DFT results

1. amorphous In2O3, O atom (bonded to 4 In at 2.16 to 2.26 Å), defect-free, quenched sample 6: LAK on r2SCAN geometries (remark: such values missed their lab check; a learned potential made the glass) ¹⁷O QCC (C_Q) 0.88 MHz
2. amorphous HfO2 with 6.7 OH per nm², N atom (in C9H17N2Zr; bonded to 2 C and Zr, and to Hf of the surface) of the adsorbed product of the step O-H* + ZrCp(NMe2)3 → O-Zr(C5H5)(NMe2)2* + HNMe2, coverage 0.84 per nm²: HSE06 ΔSCF on r2SCAN+rVV10 geometries (remark: its lab check passed, but had no case like this; one small patch, and a learned potential made the glass; the product may have lower forms) N 1s binding energy (referenced to the vacuum level of the adsorbate-free surface, calibrated to one measured line) 402.39 eV
3. La- and P-codoped o-Hf0.5Zr0.5O2 (Pca2₁), La at 3.12% and P at 3.12% of the cation sublattice, fully relaxed, single Hf15Zr15LaPO64 SQS: LDA (remark: not checked against measurements) ⟨ε_∞⟩ 5.25
4. zinc-blende ZnSe [F-43m], Ag on Zn's site, net spin 1 μB at charge 0 and 0 μB at charge -1: HSE06 (remark: such energies were too low in their lab check) E_em for electron capture at q = 0 (vertical, if radiative) 1.86 eV, vertical photoionisation energy for electron release from charge state -1 2.18 eV, vertical emission energy for radiative hole capture at charge state -1 0.24 eV, vertical excitation energy from the VBM to the defect level, initial charge state 0 0.56 eV